First-principles data

amorphous SiO2 surface bearing 4.1 OH groups per nm², reaction O-H* + HfCp(NMe2)3 → O-Hf(C5H5)(NMe2)2* + HNMe2 (HfCp(NMe2)3 = (cyclopentadienyl)tris(dimethylamido)hafnium) at a full inhibitor layer of butanoic acid (bound by nPrCOOH + OH* → C4H7O2* + H2O; 3.4 per nm²), less one molecule per cell,, lateral cell area 1.45 nm², under 10 Pa of gas by transition-state theory on r²SCAN+rVV10 (remark: not checked against measurements; from a constrained structure, not a true saddle; one patch of a glass that a learned potential made; the separated products may be too high; the slab has a lower form; with estimated vibrations) -> base-10 logarithm of the per-site net rate in s⁻¹ at 150 °C, assuming no competing reactions 4.1, base-10 logarithm of the per-site net rate in s⁻¹ at 250 °C, assuming no competing reactions 4.1, base-10 logarithm of the per-site net rate in s⁻¹ at 350 °C, assuming no competing reactions 4.0
bare Ru(0001), reaction [C5H14NSi]* + Hf(OiPr)4 → OiPr* + [C5H14NSi]Hf(OiPr)3* (Hf(OiPr)4 = tetraisopropoxohafnium) at a full inhibitor layer of (dimethylamino)trimethylsilane (bound by SiMe3(NMe2) → SiC5H14N* + ½ H2; 1.9 per nm²), 1.57 nm² cell, gas at 10 Pa by transition-state theory on optB88-vdW//r²SCAN+rVV10 (remark: not checked against measurements; an unconfirmed saddle; the product can fall back, so it assumes a further step that takes 1 s; with estimated vibrations) -> base-10 logarithm of the per-site net rate in s⁻¹ at 150 °C, assuming no competing reactions -18.0, base-10 logarithm of the per-site net rate in s⁻¹ at 250 °C, assuming no competing reactions -17.8, base-10 logarithm of the per-site net rate in s⁻¹ at 350 °C, assuming no competing reactions -17.6
amorphous Al2O3 surface bearing 7.2 OH groups per nm², reaction Hthd → thd* + H* (by O-H scission; Hthd = 2,2,6,6-tetramethyl-3,5-heptanedione (enol)), lateral cell area 2.22 nm², under 10 Pa of gas by transition-state theory on r²SCAN+rVV10 (remark: this method missed its lab check on sticking probabilities; one patch of a glass that a learned potential made; the product can fall back, so it assumes a further step that takes 1 s; the slab has a lower form; with estimated vibrations) -> base-10 logarithm of the per-site net rate in s⁻¹ at 150 °C, assuming no competing reactions -10.1, base-10 logarithm of the per-site net rate in s⁻¹ at 250 °C, assuming no competing reactions -10.0, base-10 logarithm of the per-site net rate in s⁻¹ at 350 °C, assuming no competing reactions -10.9, base-10 logarithm of the per-site net rate in s⁻¹ at 450 °C, assuming no competing reactions -11.6
amorphous HfO2 surface bearing 6.7 OH groups per nm², reaction O-H* + Hf(NMe2)4 → O-Hf(NMe2)3* + HNMe2 (Hf(NMe2)4 = tetrakis(dimethylamido)hafnium) at a full inhibitor layer of iodoethane (bound by EtI → C2H5* + I*; 1.7 per nm²), lateral cell area 1.19 nm², under 10 Pa of gas by transition-state theory on r²SCAN+rVV10 (remark: not checked against measurements; crowded by its periodic images; one patch of a glass that a learned potential made; other bonds change too; with estimated vibrations) -> base-10 logarithm of the per-site net rate in s⁻¹ at 150 °C, assuming no competing reactions 4.1, base-10 logarithm of the per-site net rate in s⁻¹ at 250 °C, assuming no competing reactions 4.1, base-10 logarithm of the per-site net rate in s⁻¹ at 350 °C, assuming no competing reactions 4.0
amorphous Si3N4 film surface with NH2 and NH site densities of 4.3 and 4.3 nm⁻², respectively, reaction N-H* + Ru(EtCp)2 → N-Ru(EtCp)* + EtCpH (Ru(EtCp)2 = bis(ethylcyclopentadienyl)ruthenium) at a full inhibitor layer of CF3COOH (bound by CF3COOH + NH2* → C2O2F3* + NH3; 3.4 per nm²), less one molecule per cell,, lateral cell area 1.16 nm², under 10 Pa of gas by transition-state theory on ωB97M-V//r²SCAN+rVV10 (remark: not checked against measurements; its edge-sharing tetrahedra may be unusually reactive; one patch of a glass that a learned potential made; the slab has a lower form; with estimated vibrations) -> base-10 logarithm of the per-site net rate in s⁻¹ at 150 °C, assuming no competing reactions -29.5, base-10 logarithm of the per-site net rate in s⁻¹ at 250 °C, assuming no competing reactions -24.2, base-10 logarithm of the per-site net rate in s⁻¹ at 350 °C, assuming no competing reactions -20.5
TiN(100) (clean surface), reaction WCl5 → WCl4* + Cl* at a full inhibitor layer of aniline (bound by aniline → C6H6N* + ½ H2; 4.5 per nm²), lateral cell area 1.78 nm², under 10 Pa of gas by transition-state theory on optB88-vdW//r²SCAN+rVV10 (remark: not checked against measurements; from a constrained structure, not a true saddle; its electronic state is in doubt; the adsorbed precursor is ionized, so this holds only at about one per cell; the product can fall back, so it assumes a further step that takes 1 s; the top may be a constrained point on the way into the layer; with estimated vibrations) -> base-10 logarithm of the per-site net rate in s⁻¹ at 250 °C, assuming no competing reactions -12.4, base-10 logarithm of the per-site net rate in s⁻¹ at 400 °C, assuming no competing reactions -13.0, base-10 logarithm of the per-site net rate in s⁻¹ at 550 °C, assuming no competing reactions -13.3
bare W(110), reaction [C5H4N]* + Ru(EtCp)2 → EtCp* + [C5H4N]Ru(EtCp)* (Ru(EtCp)2 = bis(ethylcyclopentadienyl)ruthenium) at a full inhibitor layer of pyridine (bound by pyridine → C5H4N* + ½ H2; 4.7 per nm²), 1.48 nm² cell, gas at 10 Pa by transition-state theory on r²SCAN+rVV10 (remark: not checked against measurements; from a constrained structure, not a true saddle; the final products' energy is unknown; with estimated vibrations) -> base-10 logarithm of the per-site net rate in s⁻¹ at 150 °C, assuming no competing reactions -59.7, base-10 logarithm of the per-site net rate in s⁻¹ at 250 °C, assuming no competing reactions -48.6, base-10 logarithm of the per-site net rate in s⁻¹ at 350 °C, assuming no competing reactions -41.1